Simulation summary

formula, system, functional, remark, result
amorphous Al2O3 with 7.2 OH per nm², "reaction Mo(CO)6 → Mo(CO)5* + CO at a full inhibitor layer of CF3COOH (bound by CF3COOH + OH* → C2O2F3* + H2O; 3.6 per nm²), less one molecule per cell,, 1.11 nm² cell, gas at 10 Pa", transition-state theory on r2SCAN+rVV10, not checked against measurements; one patch of a glass that a learned potential made; the slab has a lower form; with estimated vibrations, base-10 logarithm of the Arrhenius A factor for reaction from the adsorbed precursor state in s⁻¹ at 250 °C 13.1; log10[k(250 °C)/s⁻¹] for the adsorbed precursor state reacting -3.8
clean (110) surface of tungsten, "reaction [C4H10O3P]H* + MoOCl4 → [C4H10O3P]MoOCl3* + HCl at a full inhibitor layer of butylphosphonic acid (bound by BuPO3H2 → PC4H10O3* + ½ H2; 5.4 per nm²), surface cell area 1.48 nm², p = 10 Pa", transition-state theory on r2SCAN+rVV10, "not checked against measurements; each molecule is taken to wait as the bound ion; from a constrained structure, not a true saddle; its electronic state is in doubt; the adsorbed precursor is ionized, so this holds only at about one per cell; with estimated vibrations", base-10 logarithm of the Arrhenius A factor for reaction from the adsorbed precursor state in s⁻¹ at 400 °C 11.8; log10[k(400 °C)/s⁻¹] for the adsorbed precursor state reacting -12.8